First-principles data

When an extra In atom in porous OSG (SiCOH) with CH3:Si = 2:3 (charge state +1, E_F at midgap, averaged over the lowest-energy site of each cell) is calculated with r²SCAN+rVV10 on r²SCAN geometries (remark: not checked against measurements; the glass is a bond-switching model), the solution energy referenced to bulk In is 0.90 eV and the solution energy with a gas-phase In atom as reference is -1.75 eV. We ran DD-PBE0 on r²SCAN geometries on an extra aluminum atom in amorphous SiOₓ where x = 1.75 (charge state +3, E_F at midgap, averaged over the lowest-energy site of each cell) (remark: not checked against measurements; the glass is a bond-switching model) and found that its solution energy with a gas-phase Al atom as reference is 2.11 eV. We ran r2SCAN on O at a vacancy trap on the N sublattice of TiN [Fm-3m, #225] (O neighboring 6 Ti, incl. N vacancy formation, μ_O from H2O with H2 as product, μ_N from pure N) (remark: not checked against measurements) and found that its heat of solution without zero-point correction is 0.87 eV and its E_sol (with ZPE) is 0.64 eV. We ran RPBE on r²SCAN geometries on titanium-site cobalt in Ti5Si3 [P63/mcm, #193] (lowest-energy inequivalent site, rich limits bounded by the elemental phases or spontaneous vacancy formation, competing compounds not considered) (remark: not checked against measurements) and found that its solution energy of Co under Ti-rich conditions, relative to bulk Co is 0.81 eV and its solution energy of Co under Si-rich conditions, relative to bulk Co is -0.39 eV.